{"formula": "K2MgPd2O6", "sg": "C2/m, #12", "xc": "DFT-r2SCAN", "mean electron effective mass [m_e]": 2.20}
{"formula": "Na3MnCr3O8", "sg": "R-3m", "xc": "r2SCAN+U", "mean electron effective mass [m_e]": 2.00}
{"formula": "Rb2RaU2O7", "sg": "I4/mmm, #139", "xc": "r2SCAN+U", "mean electron effective mass [m_e]": 4.00}
{"formula": "SrPd2S4", "sg": "P21/m, #11", "xc": "DFT-r2SCAN", "mean electron effective mass [m_e]": 0.72}
{"formula": "BPSe4", "sg": "P222, #16", "xc": "r2SCAN+rVV10", "mean electron effective mass [m_e]": 1.40}
{"formula": "RbNaGeO3", "sg": "Pna21", "xc": "DFT-r2SCAN", "mean electron effective mass [m_e]": 0.43}
{"formula": "Rb3Y2InO6", "sg": "C2/m, #12", "xc": "DFT-r2SCAN", "mean electron effective mass [m_e]": 0.42}
{"formula": "Rb2Li2HfSe4", "sg": "C2/m", "xc": "r2SCAN+rVV10", "mean electron effective mass [m_e]": 0.52}
{"formula": "RbSrZnF6", "sg": "Imma, #74", "xc": "DFT-r2SCAN", "mean electron effective mass [m_e]": 16.00}
{"formula": "KAu2F7", "sg": "C2/c, #15", "xc": "DFT-r2SCAN", "mean electron effective mass [m_e]": 5.80}
{"formula": "CdI2-type magnesium diiodide", "xc": "r2SCAN+rVV10", "mean electron effective mass [m_e]": 0.52}
{"formula": "Tl2Hg3Te4", "sg": "C2/c, #15", "xc": "r2SCAN+rVV10", "mean electron effective mass [m_e]": 0.15}